formula, symmetry, theory, remark, result
AgAuSn, R-3m, AM05, doubtful: it includes the strain energy of another functional's geometry, formation energy -0.07 eV/atom
tetragonal YGa₃N₄, I-42m, HSE12, -, calculated bandgap 3.30 eV